Simulation summary

DFT-r2SCAN run on non-crystalline In-Ga oxide of metal composition In:Ga = 2:1, In atom (bonded to 6 O; to 7 O without the defect; 2.43 Å from the defect) at an O vacancy holding one H (charge +1; as H on metal; the missing O was bonded to 2 In and 2 Ga; nearest metals Ga at 1.8 Å, In at 2.2 Å, Ga at 2.3 Å, In at 2.4 Å and Ga at 3.4 Å) (remark: not checked against measurements; a learned potential made the glass; the structure isn't a minimum in HSE06; without the cell's charged background, about 0.2 eV higher per unit of positive charge; with the core hole its sign may differ) finished: initial-state chemical shift of the In 1s binding energy from its mean in the defect-free film = 0.58 eV, defect-induced initial-state shift in the In 1s binding energy of the same atom = 0.30 eV